{"formula": "bare TiSi₂ (C54) (001)", "case": "MoCl5 adsorbed on a full inhibitor layer of butylphosphonic acid (bound by BuPO3H2 → PC4H10O3* + H*; 3.8 per nm²), less one molecule per cell,, 1.57 nm² supercell", "xc": "optB88-vdW//r2SCAN+rVV10", "remark": "not checked against measurements; includes a rearrangement of the surface; the adsorbed precursor is ionized, so this holds only at about one per cell; the slab has a lower form", "molecular adsorption energy (negative if bound) [eV]": -2.17}